formula	space group	functional	volume [Å³/atom]
tetragonal Heusler Rh2FeSn	-	OFR2	15
TaRu5Si4	#123	DFT (r2SCAN)	13